[Pd(C$_2$H$_4$NO$_2$)$_2$](aq), square planar, singlet, ligand bound by 2 amine N and 2 carboxyl O; ligand, in any protonation state: glycinate by ωB97M-V/SMD//B3LYP-D4 with no outer waters => Pd–O(carboxyl) Wiberg bond index 0.35, Pd–N(amine) Wiberg bond index 0.38